Simulation summary

an extra C atom in amorphous W2N (in one cell, at the highest saddle of the easiest endless path, with nearby atoms W 1.92, W 1.99, W 2.01 Å away, without zero-point energy) was studied in RPBE on rescaled r2SCAN geometries (remark: not checked against measurements; the glass itself settled at a site, which makes this unsure; for H in metallic glasses such barriers are mostly above the measured ones; a learned potential made the glass), where its activation energy of the diffusion coefficient equals 2.40 eV.

an additional N atom in a-TaN (single cell, highest saddle point on the lowest-barrier percolation path, Ta neighbors at 1.96, 2.29 and 2.36 Å, no ZPE correction) was studied in RPBE on rescaled r2SCAN geometries (remark: not checked against measurements; the glass itself settled at a site, which makes this unsure; a most stable site has a host atom moved to another place, and a lower one may have been missed; exchange with the host's own atoms wasn't searched, and may be easier; for H in metallic glasses such barriers are mostly above the measured ones; a learned potential made the glass), where its activation energy of the diffusion coefficient equals 2.47 eV.

an additional N atom in a-Ti37Al27C36 (in one cell, at the highest saddle of the easiest endless path, with nearby atoms Al 1.84, Ti 2.01, Al 2.08, Ti 2.47 Å away, without zero-point energy) was studied in PBEsol on rescaled r2SCAN geometries (remark: not checked against measurements; the glass itself settled at a site, which makes this unsure; for H in metallic glasses such barriers are mostly above the measured ones; a learned potential made the glass), where its activation energy of the diffusion coefficient equals 2.06 eV.

an extra O atom in amorphous Ti35Si22N43 (mean over cells, without zero-point energy) was studied in DFT (r2SCAN) (remark: not checked against measurements; a site's energy may be too low, if the glass itself settled; a most stable site has a host atom moved to another place, and a lower one may have been missed; for H in metallic glasses such barriers are mostly above the measured ones; a learned potential made the glass), where its activation energy of the diffusion coefficient equals 2.15 eV.

Within DFT (r2SCAN), an additional O atom in a-TaC (single cell, highest saddle point on the lowest-barrier percolation path, Ta neighbors at 1.95, 1.96 and 1.99 Å, no ZPE correction) (remark: not checked against measurements; the glass itself settled at a site, which makes this unsure; a most stable site has a host atom moved to another place, and a lower one may have been missed; for H in metallic glasses such barriers are mostly above the measured ones; a learned potential made the glass) is found to have an activation energy of the diffusion coefficient of 3.54 eV.

Within PBEsol on rescaled r2SCAN geometries, an additional F atom in a-Ti42Si8N50 (in one cell, at the highest saddle of the easiest endless path, with nearby atoms Ti 2.01, Ti 2.03, Ti 2.07, N 2.30, Ti 2.49 Å away, without zero-point energy) (remark: not checked against measurements; a most stable site has a host atom moved to another place, and a lower one may have been missed; for H in metallic glasses such barriers are mostly above the measured ones; a learned potential made the glass) is found to have an activation energy of the diffusion coefficient of 2.16 eV.

Within DFT (r2SCAN), an extra N atom in amorphous Ta4N5 (mean over cells, without zero-point energy) (remark: not checked against measurements; the glass itself settled at a site, which makes this unsure; a most stable site has a host atom moved to another place, and a lower one may have been missed; an unconverged hop may be higher; exchange with the host's own atoms wasn't searched, and may be easier; for H in metallic glasses such barriers are mostly above the measured ones; a learned potential made the glass) is found to have an activation energy of the diffusion coefficient of 3.82 eV.

Within PBEsol on rescaled r2SCAN geometries, an additional Cl atom in a-Ti37Al27C36 (in one cell, at the highest saddle of the easiest endless path, with nearby atoms Al 2.22, Al 2.26, Ti 2.35, Al 2.54 Å away, without zero-point energy) (remark: not checked against measurements; a site's energy may be too low, if the glass itself settled; a most stable site has a host atom moved to another place, and a lower one may have been missed; for H in metallic glasses such barriers are mostly above the measured ones; a learned potential made the glass) is found to have an activation energy of the diffusion coefficient of 2.28 eV.

an additional O atom in a-Ta75Si25 (averaged over cells, excluding ZPE) was studied in DFT (r2SCAN) (remark: not checked against measurements; the glass itself settled at a site, which makes this unsure; for H in metallic glasses such barriers are mostly above the measured ones; a learned potential made the glass), where its activation energy of the diffusion coefficient equals 2.02 eV.

an additional Cl atom in a-Ta36Si14N50 (in one cell, at the highest saddle of the easiest endless path, with nearby atoms Si 2.12, N 2.29, Ta 2.45, Ta 2.85, Ta 3.09 Å away, without zero-point energy) was studied in RPBE on rescaled r2SCAN geometries (remark: not checked against measurements; the glass itself settled at a site, which makes this unsure; for H in metallic glasses such barriers are mostly above the measured ones; a learned potential made the glass), where its activation energy of the diffusion coefficient equals 3.75 eV.

Within DFT (r2SCAN), an additional C atom in a-Ta4N5 (in one cell, at the highest saddle of the easiest endless path, with nearby atoms N 1.44, Ta 2.03, Ta 2.16, Ta 2.26, Ta 2.44 Å away, without zero-point energy) (remark: not checked against measurements; the glass itself settled at a site, which makes this unsure; for H in metallic glasses such barriers are mostly above the measured ones; a learned potential made the glass) is found to have an activation energy of the diffusion coefficient of 2.78 eV.

Within DFT (r2SCAN), an additional O atom in a-TiSi (in one cell, at the highest saddle of the easiest endless path, with nearby atoms Si 1.69, Ti 2.00, Ti 2.06 Å away, without zero-point energy) (remark: not checked against measurements; a site's energy may be too low, if the glass itself settled; for H in metallic glasses such barriers are mostly above the measured ones; a learned potential made the glass) is found to have an activation energy of the diffusion coefficient of 1.84 eV.